Simulation summary

Task: estimate the HSE06 result for iridium incorporated on the zirconium sublattice in m-ZrO2 (charge +3, spin 2, about C1 symmetry, nucleus: Zr with 7 O at 2.04 to 2.26 Å, 3.23 Å from the atom with the most spin) (remark: hardly checked against measurements for such a metal; the isotropic part is numerically unsure by about 3 MHz; the isotropic part lacks core polarization).
Answer: ⁹¹Zr isotropic hyperfine coupling constant -4.64 MHz

Q: What does HSE06 give for yttrium incorporated on the zirconium sublattice neighboring nitrogen incorporated on the oxygen sublattice in HfZrO4 (Pc, No. 7) (polar orthorhombic phase, Hf and Zr in alternate (001) planes, charge +3, spin 1/2, on the O site with 1 Hf and 2 Zr at a mean 2.11 Å, about C1 symmetry, nucleus: Zr with 7 O at 2.07 to 2.36 Å, 3.2 Å from the atom with the most spin) (remark: the isotropic part is numerically unsure by about 3 MHz; the isotropic part lacks core polarization)?
A: The ⁹¹Zr isotropic hyperfine coupling constant is -15.1 MHz.